Crystal & Symmetry & Case & Method & Mean NN distance [angstrom] & Film thickness (nucleus to nucleus) [angstrom] & min. internuclear distance [angstrom] \\
\hline
(010)-oriented Pb₅SnTe₆ surface & C2/m, monoclinic & slab thickness = 6.8 Å & r²SCAN & 3.154 & 4.387 & 3.125 \\